Calculated properties

We ran DFT-PBEsol on Te2MoO9 in P4/mmm and found that its near-Fermi-level density of states (DOS, window half-width ≈ 0.4 eV) is 0.201 states/eV per atom.
When LiBi6Se8 in R-3, No. 148 is calculated with DFT-r2SCAN, the near-Fermi-level density of states (DOS, window half-width ≈ 0.4 eV) is 0.399 states/eV per atom.
When Au4CuAgSn6 in P3m1, No. 156 is calculated with DFT-PBE, the near-Fermi-level density of states (DOS, window half-width ≈ 0.4 eV) is 0.339 states/eV per atom.
We ran revPBE on MnPdGe in P-62m (no spin) and found that its near-Fermi-level density of states (DOS, window half-width ≈ 0.4 eV) is 1.611 states/eV per atom.
We ran DFT-PBE on PbSi5C5Sn in P3m1 (on the lattice of GeSi5C5Sn) and found that its near-Fermi-level density of states (DOS, window half-width ≈ 0.4 eV) is 0.196 states/eV per atom.
We ran DFT-r2SCAN on Sr2FeOsO6 in P4/mmm, No. 123 (P4/mmm site ordering, fraction of unlike pairs = 33%) (remark: doubtful) and found that its near-Fermi-level density of states (DOS, window half-width ≈ 0.4 eV) is 0.337 states/eV per atom and its maximum site-projected spin moment is 3.833 Bohr magnetons.
We ran DFT (LDA) on Fe3RhCo2 in Pmma, No. 51 and found that its near-Fermi-level density of states (DOS, window half-width ≈ 0.4 eV) is 0.903 states/eV per atom, its electron spin polarization in an energy window around E_F is -56.36 % and its maximum site-projected spin moment is 2.932 Bohr magnetons.
We ran DFT-PBE on Co2AuCu3Sn6 in P312 (+3.6% uniaxial strain along [11-20], other dimensions held) and found that its near-Fermi-level density of states (DOS, window half-width ≈ 0.4 eV) is 0.542 states/eV per atom.
We ran DFT-PBEsol on Ti4NiP in P4/mcc, No. 124 (-1.5% isotropic strain within the (100) plane) and found that its near-Fermi-level density of states (DOS, window half-width ≈ 0.4 eV) is 1.007 states/eV per atom and its strain energy E_s is 4.507 meV/atom.
When Al4B2N3P3 in P3m1, No. 156 is calculated with DFT (LDA), the near-Fermi-level density of states (DOS, window half-width ≈ 0.4 eV) is 0.183 states/eV per atom.
When TaMoSe4 in P-3m1 is calculated with PBE+D3(BJ), the near-Fermi-level density of states (DOS, window half-width ≈ 0.4 eV) is 0.352 states/eV per atom.
When Ta3AlC2 in P63/mmc, No. 194 is calculated with DFT-PBE, the near-Fermi-level density of states (DOS, window half-width ≈ 0.4 eV) is 0.204 states/eV per atom.
We ran DFT-PBEsol on TaWSe2Te2 in P3m1, No. 156 (+0.75% isotropic strain within the (0001) plane) (remark: doubtful) and found that its near-Fermi-level density of states (DOS, window half-width ≈ 0.4 eV) is 0.451 states/eV per atom.
When Sr2ZrRuO6 in P4/mbm, No. 127 (+1% [110] uniaxial strain) is calculated with optB88-vdW, the near-Fermi-level density of states (DOS, window half-width ≈ 0.4 eV) is 0.434 states/eV per atom, the strain energy E_s is 0.778 meV/atom and the applied uniaxial stress (σ > 0 for tension) is 1.921 GPa.
When W2S3Se in P3m1 (on the lattice of Ge2S3Se) is calculated with rev-vdW-DF2, the near-Fermi-level density of states (DOS, window half-width ≈ 0.4 eV) is 0.482 states/eV per atom.
When IrCo in R-3m (-0.8% biaxial strain in the (0001) plane) is calculated with DFT-PBEsol, the near-Fermi-level density of states (DOS, window half-width ≈ 0.4 eV) is 1.275 states/eV per atom, the maximum site-projected spin moment is 1.419 Bohr magnetons, the strain energy E_s is 3.740 meV/atom and the mean in-plane stress σ_∥ (positive = tensile) is -6.011 GPa.
When Al6NP3Sb2 in P3m1, No. 156 (P = 1.5 GPa) is calculated with SCAN, the near-Fermi-level density of states (DOS, window half-width ≈ 0.4 eV) is 0.082 states/eV per atom.
We ran DFT-PBEsol on MoWO5 in Pmc21, No. 26 and found that its near-Fermi-level density of states (DOS, window half-width ≈ 0.4 eV) is 0.358 states/eV per atom.
We ran LAK on AuNiSn2 in R3, No. 146 and found that its near-Fermi-level density of states (DOS, window half-width ≈ 0.4 eV) is 0.436 states/eV per atom.
We ran DFT-PBEsol on Nb5Ti3N8 in P2/m (-3% uniaxial strain along [010], other dimensions held) (remark: doubtful: the average over energy may be far from the value at the Fermi level itself, and can even change the other way) and found that its near-Fermi-level density of states (DOS, window half-width ≈ 0.4 eV) is 0.431 states/eV per atom.
We ran DFT (LDA) on Pt2SSe3 in P21/m, No. 11 (-1% [001] uniaxial strain) and found that its near-Fermi-level density of states (DOS, window half-width ≈ 0.4 eV) is 0.234 states/eV per atom.
We ran PBE+D3(BJ) on WMo2ReS8 in P3m1, No. 156 (-2% isotropic strain within the (0001) plane) and found that its near-Fermi-level density of states (DOS, window half-width ≈ 0.4 eV) is 0.231 states/eV per atom, its maximum site-projected spin moment is 0.000 Bohr magnetons, its strain energy E_s is 9.698 meV/atom and its mean in-plane stress σ_∥ (positive = tensile) is -4.702 GPa.
When Sr3TiMoO7 in I4mm (+3% biaxial strain in the (100) plane) is calculated with optB88-vdW, the near-Fermi-level density of states (DOS, window half-width ≈ 0.4 eV) is 0.239 states/eV per atom.
When HfZrNb2O8 in P-4m2 (+3% biaxial strain in the (001) plane, other dimensions held) is calculated with DFT-r2SCAN (remark: doubtful), the near-Fermi-level density of states (DOS, window half-width ≈ 0.4 eV) is 0.494 states/eV per atom.